{"formula": "Zn4SSeTe2", "sg": "Cm", "xc": "HSEsol", "mean atomic volume [Å3/atom]": 24.3}
{"formula": "tetragonal AgBi2AsS2", "sg": "I-4m2, no. 119", "case": "at 1 GPa", "xc": "r²SCAN", "mean atomic volume [Å3/atom]": 27.4}
{"formula": "rhombohedral K2InBiCl6", "sg": "R3, no. 146", "case": "+1.12% shear strain between [11-20] and [0001]", "xc": "DD-r2SCANH", "calculated lowest direct band-gap energy E_dir [eV]": 4.158}
{"formula": "tetragonal CaGaAlS4", "sg": "P4/nbm, no. 125", "xc": "CAM-B3LYP", "remark": "without LO-TO splitting", "highest-frequency Γ mode without LO–TO splitting [cm-1]": 508}